Simulation summary

crystal	space group	theory	lowest ω_opt(Γ) (< 0 if imaginary) [cm⁻¹]
AgCu7	P4/mmm	PBEsol	65.69
Ba1 F1 La1 S2	#129	PET-MAD-S 1.6 (machine-learned potential)	24.81
Au1 Cu1 Pd1 Sn2	#156	PBEsol	37.40
Al6 La2 Zn3	#189	PET-OMat-S (machine-learned potential)	88.49